Calculated properties

We ran DFT-LDA on MnNiSSe (space group Pmc21) and found that its total magnetic moment per atom is 0.76 Bohr magnetons per atom.

We ran DFT (PBEsol) on barium molybdenum sulfide (BaMoS3) (space group P63/mmc) and found that its total magnetic moment per atom is 0.25 Bohr magnetons per atom.